We ran GGA-PBE on hexagonal close-packed iridium (remark: without LO-TO splitting) and found that its highest optical phonon frequency at Γ is 198 1/cm.
We ran rev-vdW-DF2 on trigonal Sc2Ge2Se5 [P-3m1] and found that its electron effective mass is 0.24 m_e.